DFT results

compound; symmetry; system; lab value; theory; remark; result
PbSnBr6; R3; sheet, 1 layer; -; PBE+D3(BJ); doubtful; electron affinity 5.16 eV
TaWMoN3; R3; neutral interstitial carbon, 24-atom cell; -; r²SCAN; -; largest shift of a host atom 0.665 Å
Hf2MnCo; P4/mmm; (110) surface, 8.8 Å film; -; LDA (VWN); doubtful; density of states within about 0.2 eV of the Fermi level 1.230 states/eV per atom
Ge3N4 (germanium(IV) nitride); I-43d; -; -; HSE06@PBE; -; "calculated widest gap near the Fermi level 2.975 eV; calculated gap between filled and empty levels 2.975 eV"
MoSi2-type Au2Al(001); -; 13.1 Å film; bulk Au2Al (phase not stated): band gap 0 eV (metallic, no gap); LDA; -; calculated band gap 0.00 eV
Zr4CAs4(100); I4/mmm; 4.6 Å film; -; GGA-PBEsol; -; calculated band gap 0.56 eV
Al6PAs5; Pm; -; -; r²SCAN; -; mean electron mass 0.31 electron masses
KLaTi2O6; I-42m; (100) surface, 5.5 Å film; -; LDA; -; ionization potential 5.24 eV